Calculated properties

When an O atom (bonded to 3 In and 1 Zn; 3.80 Å from the defect) at an O vacancy (charge +2; the missing O was bonded to 1 In and 2 Zn; nearest metals Zn at 2.0 Å, Zn at 2.1 Å, In at 2.3 Å, Zn at 3.2 Å and In at 3.6 Å) in a-In-Zn-O (cation ratio In:Zn = 5:1) is calculated with LAK on r2SCAN geometries (remark: such values missed their lab check; a learned potential made the glass), the ¹⁷O quadrupole coupling C_Q (eQV_zz/h) is -1.54 MHz. When an O atom (bonded to 1 Ga and 3 Zn; 2.85 Å from the defect) at an O vacancy holding two H (charge +2; as one H on metal and a hydroxyl; the missing O was bonded to 2 Ga and 2 Zn; nearest metals Ga at 1.9 Å, Zn at 1.9 Å, Ga at 2.4 Å, Zn at 2.5 Å and Zn at 3.3 Å) in a-Ga-Zn-O (cation ratio Ga:Zn = 2:1) is calculated with HSE06 on r2SCAN geometries (remark: such values missed their lab check; a learned potential made the glass), the ¹⁷O quadrupole coupling C_Q (eQV_zz/h) is 1.80 MHz. When rhombohedral InGaZnO4 (R3m) with As substituting for 11.1% of the Ga (1.4×10²¹ dopants per cm³) (crystal with Ga and Zn in separate layers, periodic array of neutral dopants, at the undoped r2SCAN lattice, site symmetry m, no spin-orbit coupling) is calculated with HSE06 on r2SCAN geometries (remark: not checked against measurements), the calculated host bandgap before doping is 2.995 eV. When Mn replacing Al (Mn_Al) in wurtzite AlN (P63mc, no. 186) (charge 0, spin 2, about C3v symmetry, nucleus: Al with 4 N at 1.89 to 1.90 Å, 3.06 Å from the atom with the most spin, mean of 3 alike) is calculated with DD-PBE0 on HSE06 geometries (remark: the isotropic part lacks core polarization), the isotropic hyperfine parameter a for ²⁷Al is 1.66 MHz and the b(²⁷Al) = (A_∥ − A_iso)/2 is 0.69 MHz. We ran HSE06 on r2SCAN+rVV10 geometries on Sc-doped monoclinic Hf0.75Zr0.25O2 (P21/c) with Sc on 12.5% of cation sites and charge-compensating vacancies on 3.12% of O sites (stress-free, one quasi-random Hf21Zr7Sc4O62 cell) (remark: not checked against measurements) and found that its calculated band gap (counting any defect levels) is 5.1 eV. When the band of the antisymmetric C-H stretch of CH3 bonded to Al (2 modes per cell) at the reacting site after the step AlMe2(OiPr) → AlMe(OiPr)* + Me* on bare Ru(0001) (1.0 nm² cell) is calculated with r2SCAN+rVV10 (remark: such values missed their lab check in r2SCAN+rVV10; the product may have lower forms), the harmonic frequency ω of the band's lowest-frequency mode is 3077 1/cm and the highest harmonic frequency in the band is 3088 1/cm. We ran PBEsol (partly with r2SCAN force constants) + T-matrix and Boltzmann transport on Ti on Mg's site in MgO (Fm-3m) (charge +1, 1 unpaired electron, no free-carrier scattering, 1e20 defects/cm³) (remark: the same calculation in r2SCAN missed its lab check on dopants that give free carriers; the defect's scattering is probably a little low; leaves out scattering by the defect's spin or reorientation; sensitive to a small gap between the defect's levels) and found that its phonon thermal conductivity at 200 K is 73.5 W/(m K), its phonon thermal conductivity at 400 K is 35.4 W/(m K) and its phonon thermal conductivity at 600 K is 22.6 W/(m K). We ran ωB97M-V/C-PCM//B3LYP-D4 on H3O⁺-assisted Si–O bond scission of SiF3-OH by aqueous H3PO4 (3 further explicit waters, etchant at 1 mol/L, its parts already together, associative path) (remark: this method missed its lab check; the change with temperature is unreliable) and found that its lg(k/s⁻¹) per bond from Eyring theory at 80 °C and c(preassociated etchant) = 1 mol/L is 0.0 and its lg(k/s⁻¹) per bond from Eyring theory at 160 °C and c(preassociated etchant) = 1 mol/L is 0.4. We ran r2SCAN on N replacing O (N_O) in rutile GeO2 (P42/mnm, no. 136) (net spin 1 μB at charge 0 and 0 μB at charge -1) and found that its mass-weighted displacement ΔQ between charge states 0 and -1 is 1.66 amu^½ Å and its ΔR_max between charge states 0 and -1 is 0.13 Å. When the etch step CH2F2(g) → CH2F (on 1 P) + F (on 1 Ga) (CH2F2 breaking its C-F bond) on clean GaP(110) slab (1.25 nm² cell) is calculated with ωB97M-V//r2SCAN+rVV10 (remark: not checked against measurements), the E_a from the adsorbed state is 1.11 eV, the E_TS relative to the separated reactants is 0.69 eV, the reverse activation energy is 1.96 eV and the max_(i<j) (E_j − E_i) along the reaction path is 1.11 eV. When the Al-B pair (Al_B–B_N) in h-BN (P63/mmc, no. 194) (at the measured lattice, charge -1, spin 1/2, about Cs symmetry, nucleus: Al with 3 N at 1.77 to 2.05 Å and 1 B at 1.91 Å, part of the defect, 1.91 Å from the atom with the most spin) is calculated with HSE06 (remark: the isotropic part lacks core polarization), the smallest-magnitude principal component of A(²⁷Al) is 249 MHz, the principal ²⁷Al hyperfine coupling of second-largest magnitude is 250 MHz and the largest-magnitude principal component of A(²⁷Al) is 320 MHz. When Cl on C's site next to Si on C's site in 4H-SiC (P63mc) (4H polytype, charge +2, spin 1/2, on the hexagonal site of C and the quasi-cubic site of C, about Cs symmetry, nucleus: Cl with 4 Si at 2.23 to 2.54 Å, part of the defect, 2.54 Å from the atom with the most spin) is calculated with DD-PBE0 on HSE06 geometries (remark: the isotropic part lacks core polarization), the Fermi contact term for ³⁵Cl is 70.3 MHz and the A_aniso(³⁵Cl) (A∥ = A_iso + 2A_aniso) is 1.50 MHz. We ran ωB97M-V on a saddle from the learned potential OrbMol-v2 on the gas-phase ligand exchange Ta(CH3)3Cl2 + Zn(C2H5)2 → Ta(C2H5)(CH3)3Cl + Zn(C2H5)Cl (remark: not checked against measurements; DFT didn't confirm this saddle) and found that its saddle-point electronic energy on the singlet PES relative to the reactant asymptote is 8.5 kJ/mol. When a Si dangling bond (backed by two Si and one Ge) with B in place of the Si near the interface of SiO2 on Si0.5Ge0.5(001) strained to Si (0.8 Å into the Si0.5Ge0.5 from interface 2) is calculated with HISS (remark: one site in one model; not checked against measurements), the passivation reaction energy (negative if exothermic) exchanging atoms with α-rhombohedral B and Si (Fermi level at mid-gap of Si0.5Ge0.5) is 0.86 eV. We ran HSE06 on r2SCAN geometries on a Zn atom (bonded to 4 O at 1.96 to 2.07 Å) in a-Ga-Zn-O (cation ratio Ga:Zn = 1:1) (defect-free, quenched sample 4) (remark: such values missed their lab check; a learned potential made the glass) and found that its ⁶⁷Zn NMR quadrupolar coupling parameter C_Q is 21.3 MHz. We ran RPBE//rev-vdW-DF2 on the reaction Al(N(CH3)2)Cl* → Al(N(CH3)2)* + Cl* on Al-terminated D023-ZrAl3(110) (remark: this method puts whole depositions too far uphill) and found that its reaction energy for separately adsorbed reactants and products is 0.40 eV. We ran RPBE-D3(0) on r2SCAN+rVV10 geometries on one O2 molecule on pristine freestanding 1L InSe (at the transition state for passing through) (remark: the gas bonds to the opening on its way, and may stay there; the molecule can also react with the sheet) and found that its magnetic moment from the integrated net spin density is 2 Bohr magnetons. When water-solvated TiF3-OSi(OH)3 (before any attack on the bond shown by the dash) is calculated with ωB97M-V/SMD//B3LYP-D4, the WBI of the Ti–O bond to the leaving group is 1.07, the intrinsic atomic orbital partial charge on the central titanium atom is 1.73 e, the IAO charge q(O) of the leaving atom is -0.83 e, the highest occupied MO energy is -11.649 eV and the LUMO energy level (E_LUMO, potentially a diffuse state) is -0.108 eV. We ran HSE06 on a missing As atom with added N near the Al2O3-on-As-terminated-In0.5Ga0.5As(001) interface (1.1 Å into the In0.5Ga0.5As from interface 1, the upper As-terminated (001) face of In0.5Ga0.5As against Al2O3) (remark: one site in one model; not checked against measurements) and found that its E_pass (vs. N2 molecules, E_F at In0.5Ga0.5As midgap, exothermic if negative) is -0.09 eV and its passivation reaction energy (negative if exothermic) from NH3, releasing 3/2 H2, Fermi level at mid-gap of In0.5Ga0.5As is 1.03 eV. We ran r2SCAN molecular dynamics on the recoil ejection of HfCl from the surface of chlorinated monoclinic HfO2(-111) (2.3 terminal Cl nm⁻², 6.9 bridging Cl nm⁻²) (kick along the outward normal to the group HfCl as a whole, which has 5 Hf-O and 1 Hf-Cl bonds to the surface and whose Hf lies 2.30 Å below the highest atom, 1.31 nm² cell at 0 K, one trajectory after a recoil of 22.82 eV, the departing fragment being the kicked atoms with any ligands that hung on them, less any that have broken away) and found that its restoring force acting on the outgoing fragment, t = 109.73 fs is 3.37 eV/Å, its restoring force acting on the outgoing fragment, t = 139.9 fs is 0.43 eV/Å, its restoring force acting on the outgoing fragment, t = 172.9 fs is 1.80 eV/Å, its restoring force acting on the outgoing fragment, t = 211.9 fs is 2.02 eV/Å, its restoring force acting on the outgoing fragment, t = 259.9 fs is 0.77 eV/Å and its restoring force acting on the outgoing fragment, t = 307.9 fs is 0.59 eV/Å. We ran HSE06 on r2SCAN geometries on an O atom (bonded to 3 In and 1 Zn; 3.50 Å from the defect) at an O vacancy with one H 4.1 Å away (charge -1; as H on metal; the missing O was bonded to 2 In and 2 Zn; the metals nearest to the vacant site are Zn at 1.6 Å, In at 1.8 Å, In at 2.5 Å, In at 3.1 Å and Zn at 3.3 Å) in a-In-Zn-O (cation ratio In:Zn = 1:1) (remark: such values missed their lab check; a learned potential made the glass; metals trap two of the electrons, and in HSE06 such forms are almost never as stable as charge +1) and found that its ¹⁷O quadrupole coupling C_Q (eQV_zz/h) is -1.79 MHz. We ran r2SCAN+rVV10 on the etch step (*C)3CF + F(g) → (*C)2CF2 + *C• (F• breaking the C-C back bond) on F-terminated diamond(111) with one F per top C atom (0.88 nm² cell) (remark: not checked against measurements; its electronic state is in doubt) and found that its reaction energy from the separated reactants to the product is 4.40 eV. When the earliest first-order saddle point in the aqueous OH⁻ cleavage of the Si-Si linkage of SiH2(SiH3)-SiH3, a cluster representing silicon (6 further explicit waters, etchant at 1 mol/L, associative path; at this point: Si-O forms) is calculated with ωB97M-V/SMD//B3LYP-D4, the Wiberg bond index (WBI) for the Si-Si bond to the departing group is 0.99, the intrinsic atomic orbital partial charge on the central silicon atom is 0.30 e, the IAO charge q(Si) of the leaving atom is 0.37 e and the Wiberg index of the developing Si···O bond is 0.20. When a single N atom on free-standing graphene with a divacancy whose 4 edge carbons are substituted by O is calculated with transition-state theory on rev-vdW-DF2 on r2SCAN+rVV10 geometries (remark: not checked against measurements; bonds of the sheet break open; rough, by a factor of ten or more; no tunnelling), the log₁₀ of the rate in s⁻¹ of crossing the membrane's permeation barrier from the landing site (T = 25 °C) is -17.9 and the log₁₀ of the rate in s⁻¹ of crossing the membrane's permeation barrier from the landing site (T = 400 °C) is -0.6. When an O vacancy near the interface of orthorhombic HfO2(100) on amorphous SiO2 (5.8 Å into the orthorhombic HfO2 from interface 1, total charge 0, reaction: among the atoms of the O vacancy + H2, a step that breaks Hf-H and forms Hf-H and Hf-H) is calculated with r2SCAN (remark: one path at one site in one model; the start was held apart, and is no minimum; not checked against measurements), the reaction energy ΔE_r (E_FS − E_IS) is -0.86 eV. We ran harmonic transition-state theory on RPBE//rev-vdW-DF2 on the reaction SiF2I2* → SiFI2* + F* on Si-terminated Mo5Si3(110) (remark: the path may rise further; only an estimate, as no saddle converged; the reactant is unbound in this method, so this means little) and found that its log10 k_fwd (s⁻¹) at 200 °C is 12.5, its log10 k_fwd (s⁻¹) at 300 °C is 12.5 and its log10 k_fwd (s⁻¹) at 400 °C is 12.5. We ran r2SCAN-D4/SMD//B3LYP-D4 with no outer waters on the aqueous conversion of [Bi(SO4)(OH)(H2O)5] (distorted pentagonal bipyramidal, singlet, ligand bound by 1 sulfuryl O) to [Bi(SO4)(OH)(H2O)4] (pentagonal bipyramidal, singlet, ligand bound by 2 sulfuryl O) (balanced by liquid water; ligand, in any protonation state: sulfate) (remark: not checked against measurements) and found that its standard free energy change ΔG° at 25 °C is -5.0 kJ/mol. When the precursor complex in the gas-phase ligand metathesis of WH2Cl3 with BH3 giving WH3Cl2 and BH2Cl (doublet) is calculated with ωB97X-D3(BJ) (remark: a structure keeps a stray imaginary mode), the molar entropy at 298 K and 1 bar referenced to the isolated reactants is -170.6 J/(mol K). When gaseous As(iPr)3 (name: triisopropylarsine) is calculated with G0W0@ωB97X-D3(BJ)//ωB97X-D3(BJ) (remark: not checked against measurements), the binding energy of occupied level 13, counted from the highest, with levels of like energy grouped is 20.3 eV, the binding energy of occupied level 14, counted from the highest, with levels of like energy grouped is 22.2 eV, the binding energy of occupied level 15, counted from the highest, with levels of like energy grouped is 24.6 eV and the binding energy of occupied level 16, counted from the highest, with levels of like energy grouped is 25.1 eV. We ran r2SCAN-D4/SMD//B3LYP-D4 on NH3-assisted hydrolysis of the Si–Ge bond in the SiGe cluster model Si(OH)3-GeH3 in aqueous solution (3 further explicit waters, etchant at 1 mol/L, associative path) (remark: this method missed its lab check; the change with temperature is unreliable; ωB97M-V's barriers for Ge and SiGe are far above those from measured etch rates) and found that its log10 of the Eyring rate constant per bond (s⁻¹) at 80 °C and 1 M etchant is 2.7. When bismuth impurity atoms dissolved in nickel silicide (NiSi) (Pnma, no. 62) (rich limits set by the pure elements or spontaneous vacancies, ignoring other compounds) is calculated with r2SCAN (remark: this method missed its lab check), the equilibrium activation energy Q for diffusion via Si vacancies in the Ni-rich limit, measured from its lowest-energy site is 1.46 eV and the Q (V_Si mechanism, equilibrium, Si-rich, from the most stable site) is 2.40 eV. When the aqueous cleavage of the Si-O bond of Si(OSi(OH)3)F2-OSi(OH)3 (a cluster model of SiO2) by water (helped by H3PO4) (3 further explicit waters, etchant at 1 mol/L, associative path) is calculated with LC-ωPBE-D3(BJ)/SMD//B3LYP-D4 (remark: this method missed its lab check; the change with temperature is unreliable), the log10 of the Eyring rate constant per bond (s⁻¹) at 80 °C and 1 M etchant is 3.9 and the log10 of the Eyring rate constant per bond (s⁻¹) at 160 °C and 1 M etchant is 3.2.